First-principles data

ωB97M-V//r²SCAN+rVV10 run on Si(100)-(2×1), with one H on each dimer atom, reaction Si-H* + HfCp2Cl2 → Si-Hf(C5H5)Cl2* + CpH (HfCp2Cl2 = dichlorobis(cyclopentadienyl)hafnium), 1.18 nm² cell (remark: not checked against measurements) finished: reaction energy with the products still adsorbed, referenced to the separated reactants = 0.74 eV, net reaction energy with reactants and products at infinite separation = 0.90 eV, energy required to desorb the gaseous product = 0.16 eV